DFT results

Calculations on orthorhombic Sc₃Pt₂Si₃ [Cmcm, orthorhombic] with DFT (r2SCAN) yield an ε′(633 nm) of 2.3 and an imaginary part of the relative permittivity at 633 nm of 16.

Calculations on monoclinic Y₂Pt₂Si [C2/c, monoclinic] with DFT (r2SCAN) yield an ε′(633 nm) of 0.92 and an imaginary part of the relative permittivity at 633 nm of 13.

Calculations on trigonal Hf₂TiC₃ [P3̄m1, trigonal] with DFT (r2SCAN) yield an ε′(633 nm) of 4.1 and an imaginary part of the relative permittivity at 633 nm of 15.

With DFT (r2SCAN), we obtain for monoclinic CoPd₂Al₈ [C2/m, monoclinic] an ε′(633 nm) of -0.12 and an imaginary part of the relative permittivity at 633 nm of 21.

With DFT (r2SCAN), we obtain for Sr2Cu4Sb3As [P-4m2] an ε′(633 nm) of 6.5 and an imaginary part of the relative permittivity at 633 nm of 4.9.

Calculations on cubic ZrTiMnIr [F4̄3m, cubic] with DFT (r2SCAN) yield an ε′(633 nm) of 16 and an imaginary part of the relative permittivity at 633 nm of 33.

With DFT (r2SCAN), we obtain for hexagonal Sr₂CuAuAs₂ [P6̄m2, hexagonal] an ε′(633 nm) of 19 and an imaginary part of the relative permittivity at 633 nm of 6.0.

Calculations on tetragonal La₂Rh₄CuGa₃ [P4̄m2, tetragonal] with DFT (r2SCAN) yield an ε′(633 nm) of -1.5 and an imaginary part of the relative permittivity at 633 nm of 25.

With DFT (r2SCAN), we obtain for tetragonal BaRh₂Zn₂ [I4/mmm, tetragonal] an ε′(633 nm) of 1.6 and an imaginary part of the relative permittivity at 633 nm of 17.

With DFT (r2SCAN), we obtain for tetragonal Ca₄Ir [I4₁/amd, tetragonal] an ε′(633 nm) of -5.5 and an imaginary part of the relative permittivity at 633 nm of 7.4.

With DFT (r2SCAN), we obtain for tetragonal Y₂Pd₃GaGe₄ [P4̄m2, tetragonal] an ε′(633 nm) of 1.4 and an imaginary part of the relative permittivity at 633 nm of 20.

Calculations on monoclinic CaLa₂ZrAs₄ [P2/m, monoclinic] with r2SCAN+rVV10 yield an ε′(633 nm) of 7.7 and an imaginary part of the relative permittivity at 633 nm of 12.

With DFT (r2SCAN), we obtain for monoclinic Ca₂Mg₃Au₂In [Cm, monoclinic] an ε′(633 nm) of -6.0 and an imaginary part of the relative permittivity at 633 nm of 16.

With r2SCAN+rVV10, we obtain for rhombohedral LaYTe₂ [R3m, rhombohedral] an ε′(633 nm) of 0.58 and an imaginary part of the relative permittivity at 633 nm of 3.9.

With DFT (r2SCAN), we obtain for hexagonal La₃CuIn₃Ge₂ [P6̄2m, hexagonal] an ε′(633 nm) of 2.3 and an imaginary part of the relative permittivity at 633 nm of 28.

With DFT (r2SCAN), we obtain for orthorhombic SrRh₂Ga₂ [Fddd, orthorhombic] an ε′(633 nm) of -2.2 and an imaginary part of the relative permittivity at 633 nm of 17.

With DFT (r2SCAN), we obtain for orthorhombic Mg₆Pt₅Au [Cmmm, orthorhombic] an ε′(633 nm) of -8.4 and an imaginary part of the relative permittivity at 633 nm of 17.

Calculations on La2Rh3CuGe4 [P-4m2] with DFT (r2SCAN) yield an ε′(633 nm) of -3.7 and an imaginary part of the relative permittivity at 633 nm of 10.

Calculations on NdPt [Pnma] with DFT (r2SCAN) yield an ε′(633 nm) of 5.7 and an imaginary part of the relative permittivity at 633 nm of 13.

Calculations on tetragonal TaNb₄Ni₄P₄ [I4/m, tetragonal] with DFT (r2SCAN) yield an ε′(633 nm) of 5.6 and an imaginary part of the relative permittivity at 633 nm of 23.

Calculations on rhombohedral Y₃RuZn₈ [R3m, rhombohedral] with DFT (r2SCAN) yield an ε′(633 nm) of -2.5 and an imaginary part of the relative permittivity at 633 nm of 20.

With DFT (r2SCAN), we obtain for tetragonal Mg₄IrPd₃ [P4/mmm, tetragonal] an ε′(633 nm) of -11 and an imaginary part of the relative permittivity at 633 nm of 12.

Calculations on tetragonal Zr₅SnP₂ [I4/mcm, tetragonal] with DFT (r2SCAN) yield an ε′(633 nm) of 0.01 and an imaginary part of the relative permittivity at 633 nm of 16.

With DFT (r2SCAN), we obtain for monoclinic Hf₄AuSi₄ [C2/m, monoclinic] an ε′(633 nm) of 3.7 and an imaginary part of the relative permittivity at 633 nm of 19.

With DFT (r2SCAN), we obtain for hexagonal LaMgGa [P6̄2m, hexagonal] an ε′(633 nm) of -5.4 and an imaginary part of the relative permittivity at 633 nm of 29.

Calculations on Hf3Pt3Zn2 [P63/mcm] with DFT (r2SCAN) yield an ε′(633 nm) of -2.1 and an imaginary part of the relative permittivity at 633 nm of 23.

Calculations on tetragonal YSc₂CBi [P4/mmm, tetragonal] with DFT (r2SCAN) yield an ε′(633 nm) of 1.6 and an imaginary part of the relative permittivity at 633 nm of 8.8.

With DFT (r2SCAN), we obtain for tetragonal La₅Au [P4/mmm, tetragonal] an ε′(633 nm) of -8.4 and an imaginary part of the relative permittivity at 633 nm of 22.

Calculations on Hf2Pd3Au3 [R32] with DFT (r2SCAN) yield an ε′(633 nm) of 17 and an imaginary part of the relative permittivity at 633 nm of 29.

With DFT (r2SCAN), we obtain for La2CuAu4Al3 [P-4m2] an ε′(633 nm) of -5.1 and an imaginary part of the relative permittivity at 633 nm of 15.

With DFT (r2SCAN), we obtain for orthorhombic La₂Mg₄NiRh [Amm2, orthorhombic] an ε′(633 nm) of -2.3 and an imaginary part of the relative permittivity at 633 nm of 22.

With DFT (r2SCAN), we obtain for hexagonal Y₃Rh₂AuZn₃ [P6̄2m, hexagonal] an ε′(633 nm) of -3.1 and an imaginary part of the relative permittivity at 633 nm of 17.